{"compound": "monoclinic Mo3W5N8", "space_group": "C2/m", "system": "uniaxially strained by +2.4% along [001], zero transverse strain", "method": "MACE-MPA-0 (machine-learned potential)", "elastic strain energy [meV per atom]": 16.69, "uniaxial stress (tension positive) [GPa]": 21.75}
{"compound": "Ga3TeS2", "system": "ultrathin sheet, ΔL/L0 = +3% along the in-plane direction orthogonal to a shortest lattice vector, other dimensions clamped", "method": "PET-OMAD-S (machine-learned potential)", "elastic strain energy [meV per atom]": 5.691, "2D uniaxial stress σ (positive in tension) [N/m]": 1.919}
{"compound": "trigonal Pb6S5Se", "space_group": "P-3m1", "system": "biaxial ε∥ = +1.5%, (0001) plane", "method": "CHGNet 0.3.0 (machine-learned potential)", "elastic strain energy [meV per atom]": 1.059, "avg. in-plane stress (+ = tension) [GPa]": 0.387}
{"compound": "orthorhombic SnSi3O8", "space_group": "Cmmm", "system": "ε_[001] = -0.8%, uniaxial", "method": "PET-OMat-S (machine-learned potential)", "elastic strain energy [meV per atom]": 0.857, "uniaxial stress (tension positive) [GPa]": -3.797}
{"compound": "tetragonal Zn3SiO5", "space_group": "P4/nmm", "system": "biaxial ε∥ = -1%, (001) plane", "method": "PET-OMAD-S (machine-learned potential)", "elastic strain energy [meV per atom]": 1.382, "avg. in-plane stress (+ = tension) [GPa]": -2.135}
{"compound": "zincblende gallium nitride", "system": "uniaxially strained by +3% along [111], zero transverse strain", "method": "Tersoff (force field)", "elastic strain energy [meV per atom]": 11.72, "uniaxial stress (tension positive) [GPa]": 10.80}
{"compound": "TiZr2S6", "system": "ultrathin sheet, uniaxial ΔL/L0 = -2.4% along the in-plane direction orthogonal to a shortest lattice vector", "method": "GGA-PBEsol", "elastic strain energy [meV per atom]": 5.213, "2D uniaxial stress σ (positive in tension) [N/m]": -1.911}
{"compound": "Pb2CdSn3Te6", "space_group": "P4/mmm", "system": "-0.5% uniaxial strain along [110]", "method": "GGA-PBE", "elastic strain energy [meV per atom]": 0.274, "uniaxial stress (tension positive) [GPa]": -0.533}
{"compound": "hexagonal Ge2Bi2Te5", "space_group": "P-3m1", "system": "-1.5% biaxial strain in the (0001) plane, other dimensions held", "method": "rev-vdW-DF2", "elastic strain energy [meV per atom]": 4.556, "avg. in-plane stress (+ = tension) [GPa]": -1.555}
{"compound": "tetragonal HZO (HfZrO4)", "space_group": "P-4m2", "system": "biaxial ε∥ = -1.2%, (001) plane", "method": "MACE-MPA-0 (machine-learned potential)", "elastic strain energy [meV per atom]": 5.708, "avg. in-plane stress (+ = tension) [GPa]": -6.712}
{"compound": "orthorhombic MgCdHF3", "space_group": "Cmcm", "system": "biaxial ε∥ = +1%, (001) plane", "method": "PET-OMat-S (machine-learned potential)", "elastic strain energy [meV per atom]": 0.830, "avg. in-plane stress (+ = tension) [GPa]": 1.018}
{"compound": "tetragonal W7Nb", "space_group": "P-4m2", "system": "ε_[100] = +1.6%, uniaxial", "method": "GFN1-xTB (tight binding)", "elastic strain energy [meV per atom]": 8.300, "uniaxial stress (tension positive) [GPa]": 9.078}
{"compound": "hexagonal Ce3TaO6Cl3", "space_group": "P63/m", "system": "biaxial ε∥ = +2.4%, (0001) plane", "method": "PET-OMat-S (machine-learned potential)", "elastic strain energy [meV per atom]": 7.050, "avg. in-plane stress (+ = tension) [GPa]": 2.426}
{"compound": "wurtzite silicon carbide", "system": "biaxial ε∥ = +2%, (0001) plane", "method": "GGA-PBE", "elastic strain energy [meV per atom]": 14.31, "avg. in-plane stress (+ = tension) [GPa]": 10.75}
{"compound": "ScBiO3", "space_group": "Cc", "system": "-2.4% biaxial strain in the (100) plane", "method": "PET-MAD-S 1.6 (machine-learned potential)", "remark": "doubtful", "elastic strain energy [meV per atom]": 9.576, "avg. in-plane stress (+ = tension) [GPa]": -4.829}
{"compound": "trigonal ScIn2YN4", "space_group": "P3m1", "system": "biaxial ε∥ = -1.5%, (11-20) plane", "method": "r2SCAN meta-GGA", "elastic strain energy [meV per atom]": 3.424, "avg. in-plane stress (+ = tension) [GPa]": -2.058}
{"compound": "Sc3InAl2N6", "space_group": "Cm", "system": "+1.5% biaxial strain in the (001) plane", "method": "GGA-PBEsol", "elastic strain energy [meV per atom]": 7.218, "avg. in-plane stress (+ = tension) [GPa]": 7.187}
{"compound": "Mg2SnBr6", "system": "ultrathin sheet, in-plane εxx = εyy = +0.8%", "method": "GGA-PBE", "elastic strain energy [meV per atom]": 0.642, "mean normal membrane stress (tension positive) [N/m]": 0.263}
{"compound": "orthorhombic Cd2ZnTe3", "space_group": "Cmc21", "system": "biaxial ε∥ = +2%, (010) plane", "method": "SevenNet-0 (machine-learned potential)", "elastic strain energy [meV per atom]": 4.332, "avg. in-plane stress (+ = tension) [GPa]": 1.021}
{"compound": "rhombohedral Al4GaN5", "space_group": "R3m", "system": "biaxial ε∥ = -0.8%, (0001) plane", "method": "PET-MAD-S 1.6 (machine-learned potential)", "elastic strain energy [meV per atom]": 2.253, "avg. in-plane stress (+ = tension) [GPa]": -4.177}
{"compound": "GeO2", "space_group": "I-4m2", "system": "+2% biaxial strain in the (100) plane", "method": "GGA-PBE", "elastic strain energy [meV per atom]": 1.667, "avg. in-plane stress (+ = tension) [GPa]": 0.897}
{"compound": "orthorhombic Pb3ZrTi2O9", "space_group": "Pmm2", "system": "+2% biaxial strain in (001), no Poisson relaxation", "method": "SevenNet-l3i5 (machine-learned potential)", "remark": "doubtful: it relaxed to a cell whose proportions differ from the given one's by over 8%", "elastic strain energy [meV per atom]": 8.631, "avg. in-plane stress (+ = tension) [GPa]": 4.553}
{"compound": "hexagonal Pt6GeSi2", "space_group": "P-6", "system": "ε_[0001] = -1%, uniaxial", "method": "PET-OMat-S (machine-learned potential)", "elastic strain energy [meV per atom]": 0.516, "uniaxial stress (tension positive) [GPa]": -1.113}
{"compound": "orthorhombic V3RuCo2Si3", "space_group": "Imm2", "system": "biaxial ε∥ = -1.2%, (001) plane", "method": "CHGNet 0.3.0 (machine-learned potential)", "elastic strain energy [meV per atom]": 2.855, "avg. in-plane stress (+ = tension) [GPa]": -2.476}